Computed values

PBEsol on HSE06 geometries gives a Te-on-O substitution in bixbyite indium sesquioxide (charge +1, spin 1/2, about C1 symmetry, nucleus: In with 6 O at 2.12 to 2.25 Å, 4.24 Å from the atom with the most spin) (remark: this charge is never the stable one; the isotropic part lacks core polarization) an indium-115 isotropic HFC constant of 170 MHz and a b(¹¹⁵In) (A∥ = a + 2b) of 4.92 MHz.
HSE predicts that S on P's site next to a vacancy of P in zinc-blende InP (F-43m) (charge +1, spin 1/2, about C1 symmetry, nucleus: In with 2 P at 2.63 to 2.71 Å and 2 In at 3.22 to 3.23 Å, 3.22 Å from the atom with the most spin) (remark: this charge is never the stable one; the isotropic part lacks core polarization) has an indium-115 isotropic HFC constant of -310 MHz and a b(¹¹⁵In) (A∥ = a + 2b) of 62.4 MHz.